With GGA-PBEsol, we obtain for an As(Ga)^{×} center (next to 1 As and 3 P) in In5Ga2P6As in #160 (42-atom supercell, elemental reference states) an E_form of 1.80 eV.
With r2SCAN+SOC, we obtain for an Au(Sc)^{×} center in BaScAuSe3 in #11 (24-atom supercell, elemental reference states) (remark: doubtful: it includes the strain energy of another functional's geometry) an E_form of 6.12 eV.
With GGA-PBEsol, we obtain for a neutral Co-on-Ti antisite (site 2 of 3) in ScTi5Co6 in Immm (24-atom cell, from the pure elements) an E_form of 0.72 eV.
Calculations on a neutral Al-on-In antisite (next to 2 As and 2 P) in In3Al3P2As4 in C222 (24-atom cell, from the pure elements) with TM (remark: doubtful: it includes the strain energy of another functional's geometry) yield an E_form of -0.40 eV.
With r²SCAN, we obtain for a Sb(i)^{×} center in In3Al3P4Sb2 in #1 (48-atom supercell, elemental reference states) an E_form of 2.95 eV.
Calculations on a v(Fe)^{×} center (site 6 of 6) in Fe6CoPtNi4 in #8 (36-atom supercell, elemental reference states) with r²SCAN yield an E_form of 1.67 eV.
With r²SCAN, we obtain for a v(Ge)^{×} center (site 2 of 2) in SnGe2Si7 in #1 (30-atom supercell, elemental reference states) (remark: doubtful) an E_form of 3.40 eV.
Calculations on a v(Sb)^{×} center in Ni3Sb in #223 (32-atom simulation cell, Sb-rich chemical potentials) with r2SCAN+rVV10 yield an E_form of 4.01 eV.
With r2SCAN+D3(BJ)-ATM, we obtain for a neutral Te-on-As antisite in La2AsTe in R-3m (28-atom cell, from the pure elements) an E_form of 0.17 eV.
Calculations on a v(Se)^{×} center in CsCrSe2 in #166 (52-atom supercell, elemental reference states) with r²SCAN yield an E_form of 2.95 eV.
With r²SCAN, we obtain for a v(B)^{×} center in MgRh2PtB in #123 (30-atom supercell, elemental reference states) an E_form of 1.14 eV.
Calculations on a neutral Ge vacancy (site 4 of 4) in Sn3Ge4Si5 in P1 (24-atom cell, from the pure elements) with HSE (remark: doubtful: it includes the strain energy of another functional's geometry) yield an E_form of 2.09 eV.
With HSE, we obtain for a N(i)^{×} center in Sc4Rh3Cu in #123 (32-atom supercell, elemental reference states) (remark: doubtful: it includes the strain energy of another functional's geometry) an E_form of -1.80 eV.
Calculations on a v(S)^{×} center (site 3 of 4) in Mg2Pb5S7 in #12 (42-atom supercell, elemental reference states) with vdW-DF-cx (remark: doubtful: it includes the strain energy of another functional's geometry) yield an E_form of 2.27 eV.
With r2SCAN+D3(BJ)-ATM, we obtain for a neutral Mg vacancy (site 3 of 3) in SrCa2Mg9 in R-3m (48-atom cell, from the pure elements) an E_form of 1.04 eV.
Calculations on an Al(Co)^{×} center in Co2AlGe in #123 (32-atom supercell, elemental reference states) with HSE (remark: doubtful: it includes the strain energy of another functional's geometry) yield an E_form of 1.77 eV.
Calculations on a P(In)^{×} center (site 1 of 3) in In7AlP8 in #42 (32-atom supercell, elemental reference states) with r2SCAN+rVV10 yield an E_form of 2.72 eV.
With MS1, we obtain for a v(Ru)^{×} center in Ta2RuAl3 in #194 (36-atom supercell, elemental reference states) (remark: doubtful: it includes the strain energy of another functional's geometry) an E_form of 2.74 eV.
With r²SCAN, we obtain for a v(Rb)^{×} center in CsRbAuP in #11 (32-atom supercell, elemental reference states) an E_form of 1.08 eV.
With GGA-PBEsol, we obtain for a Te(Se)^{×} center (next to 2 Mo and 1 Nb) in a sheet of NbMo2Se4Te2 (27-atom supercell, elemental reference states) an E_form of 0.67 eV.
Calculations on a neutral Fe vacancy (site 2 of 2) in LaFe in P63/mmc (32-atom cell, Fe-rich) with r²SCAN (remark: doubtful: it includes the strain energy of another functional's geometry) yield an E_form of 0.30 eV.
Calculations on a P(i)^{×} center in In5AlP6 in #5 (36-atom supercell, elemental reference states) with HSE (remark: doubtful: it includes the strain energy of another functional's geometry) yield an E_form of 3.11 eV.
Calculations on a Mg(Ag)^{×} center in CsMgAgS2 in #67 (30-atom supercell, elemental reference states) with r²SCAN yield an E_form of 0.57 eV.
With HSE, we obtain for a v(O)^{×} center (site 2 of 2) in Ca2Mn2O2SSe in #1 (32-atom supercell, elemental reference states) an E_form of 5.16 eV.
With r²SCAN, we obtain for a neutral Pt-on-Zr antisite in Zr3Ti2Pt3 in P63/mcm (32-atom cell, from the pure elements) an E_form of 0.38 eV.
Calculations on a neutral Cu-on-Ta antisite in TaCu2Zn3 in P4/mmm (24-atom cell, from the pure elements) with r²SCAN yield an E_form of 0.87 eV.
With r²SCAN, we obtain for a v(Fe)^{×} center in TiFe4Zn in #216 (24-atom supercell, elemental reference states) (remark: doubtful) an E_form of 1.36 eV.
With r²SCAN, we obtain for a v(Cd)^{×} center (site 5 of 6) in Cd2SeTe in #25 (24-atom supercell, elemental reference states) (remark: doubtful) an E_form of 2.97 eV.
Calculations on a neutral Ca-on-Ba antisite in BaCaCuAl in R3m (28-atom cell, from the pure elements) with r²SCAN yield an E_form of -0.12 eV.
Calculations on a v(Zr)^{×} center in Zr2MoSi2 in #127 (30-atom supercell, elemental reference states) with HSE (remark: doubtful: it includes the strain energy of another functional's geometry) yield an E_form of 5.19 eV.
With MS-PBEl, we obtain for a neutral H interstitial in V6IrAl in Pm-3 (32-atom cell, from the pure elements) (remark: doubtful: it includes the strain energy of another functional's geometry) an E_form of -0.07 eV.
Calculations on a neutral Pt vacancy (site 4 of 5) in VPt14Ni in P4/mmm (32-atom cell, from the pure elements) with r2SCAN+rVV10 (remark: doubtful: it includes the strain energy of another functional's geometry) yield an E_form of 1.34 eV.